α-cristobalite SiO2(101) surface with a single-silanol density of 4.9 nm⁻², reaction O-Cu(acac)* + HCOOH → O-Cu(O2CH)* + Hacac (co-reactant's ligand exchange; following O-H* + Cu(acac)2 → O-Cu(acac)* + Hacac; the grafted Cu is bonded to one O of the surface), in-plane supercell area 1.63 nm²
functional: RPBE//r2SCAN+rVV10
remark: r2SCAN+rVV10 missed its lab check on barriers; a higher saddle may lie on the way
activation energy with respect to the adsorbed reactant: 1.25 eV
apparent barrier referenced to separated reactants: 1.03 eV
Eb,rev referenced to the adsorbed products: 0.09 eV
overall barrier height, largest energy difference between any state and a later, higher one, counting desorption: 1.25 eV

gas-phase dissociative electron attachment e⁻ + Co(NH2)(iPr-amd) → Co(iPr-amd) + NH2⁻, iPr-amd: N,N'-diisopropylacetamidinato
functional: PBE0-D3(BJ)//ωB97X-D3(BJ)
remark: not checked against measurements
thermodynamic energy threshold E_thr at 0 K: 3.11 eV